Computed values

HSE06 hybrid DFT predicts that As2SrZn2 in I4/mmm has a theoretical energy gap of 0.68 eV.
r2SCAN meta-GGA predicts that Al2CuPd(110) surface in Fm-3m (10.6 Å slab) has a theoretical energy gap of 0.00 eV.
HSE06 hybrid DFT gives Mo13Ta3 in Pm-3m a theoretical energy gap of 0.00 eV.
HSE06 hybrid DFT gives a (010) slab of zinc titanium nitride (ZnTiN2) in Pna2_1 (9.7 Å slab) a theoretical energy gap of 2.97 eV.
HSE06 hybrid DFT predicts that the (110) surface of Li4UO5 in I4/m (14.2 Å film) has a theoretical energy gap of 4.05 eV.
HSE06 hybrid DFT gives CHf4N5Zr2 in C2/m a theoretical energy gap of 0.00 eV.
HISS predicts that AlNbNi2(110) surface in P4/mmm (13.7 Å slab) has a theoretical energy gap of 0.00 eV. In experiments on bulk AlNbNi2 (Heusler, Fm-3m), the band gap is 0 eV (a metal, no gap).
HSE06 hybrid DFT gives Al2BiSbO8 in Cmmm a theoretical energy gap of 2.10 eV.
r2SCAN meta-GGA gives Hf3IrRu2(101) surface in P4/mmm (9.2 Å slab) a theoretical energy gap of 0.00 eV.
HSE06 hybrid DFT predicts that the (100) surface of BaZnAl3 in I-4m2 (13.4 Å film) has a theoretical energy gap of 0.00 eV.
TASK gives CuLaOS in R3m a theoretical energy gap of 2.98 eV. Experiment gives CuLaOS (ZrCuSiAs type, P4/nmm) a band gap of 3.1 eV (direct).
DFT (PBEsol) predicts that CuRu4Ni3 in P2/m has a theoretical energy gap of 0.00 eV.
HSE06 hybrid DFT predicts that BeCd4Se4S in I-4 has a theoretical energy gap of 2.08 eV.
optPBE-vdW predicts that the (100) surface of BaCaZnP2 in Cmc21 (8.3 Å film) has a theoretical energy gap of 0.84 eV.
HSE06 hybrid DFT gives ordered ZnSe0.6Te0.4 in R3m a theoretical energy gap of 1.38 eV.
rev-vdW-DF2 gives a sheet of ZrTiS4 in P2/m (1 layer) a theoretical energy gap of 0.37 eV.
LAK predicts that Rb2PdSSe in Cm has a theoretical energy gap of 1.40 eV.
r2SCAN meta-GGA predicts that CrNb3 in C2/m has a theoretical energy gap of 0.00 eV.
MS0 predicts that ordered Hg0.4Zn0.6S0.4Te0.6(010) surface in Imm2 (4.2 Å slab) has a theoretical energy gap of 1.20 eV.
r2SCAN50 gives GaAl7Sb4As4 in Pmm2 a theoretical energy gap of 3.26 eV.
HSE06 hybrid DFT predicts that NbSi(001) surface in P2_13 (10.0 Å slab) has a theoretical energy gap of 0.00 eV.
HSE06 hybrid DFT predicts that O2Sc4Sn3Y2(101) surface in I4/mmm (12.8 Å slab) has a theoretical energy gap of 0.00 eV.
HSE12s predicts that Mo5NbTa2(100) surface in I4/mmm (11.2 Å slab) has a theoretical energy gap of 0.00 eV.
PBE0@PBE gives a (100) slab of hafnium(IV) oxide (HfO2) in P4_2/nmc (3.6 Å slab) (remark: doubtful: the cells may differ in a second way, such as a distortion that only some of them made, so their differences needn't come from the stated change) a theoretical energy gap of 6.30 eV. Measurements on HfO2 (phase not stated) find a band gap of 6.0 eV (gate oxide).
HSE06 hybrid DFT gives Ga2O7V2(010) surface in C2/m (4.3 Å slab) a theoretical energy gap of 1.93 eV.
HSE06 hybrid DFT predicts that the (010) surface of Ti2V2C3 in C2/m (6.0 Å film) has a theoretical energy gap of 0.00 eV.
HISS gives a (110) film of BaPdTe (about 11 Å thick (on the ordered crystal's own axes), with Sr for the outermost Ba) a theoretical energy gap of 1.29 eV.
PBEsol+SOC predicts that AlCoY2 in P4/mmm has a theoretical energy gap of 0.00 eV.
r2SCAN meta-GGA gives a (11-20) thin film of CoFeMn2 (ca. 7 Å thick, outermost manganese exchanged for nickel) a theoretical energy gap of 0.00 eV.
HSE06 hybrid DFT gives Au4In2Sb in R-3m a theoretical energy gap of 0.00 eV.
DFT (PBEsol) predicts that Ni3Pd(10-10) surface in R-3m (5.9 Å slab) has a theoretical energy gap of 0.00 eV.
HSEsol predicts that a (110) film of Pd3Te (about 14 Å thick) has a theoretical energy gap of 0.00 eV.